Li3ClI2 in Imm2, -0.75% (001) biaxial strain by r2SCAN → atomic volume 28.2 Å^3/atom
Pd2AuSn2 in C2/m by r2SCAN → density of states N(E) averaged over approximately E_F ± 0.4 eV 0.294 states/eV per atom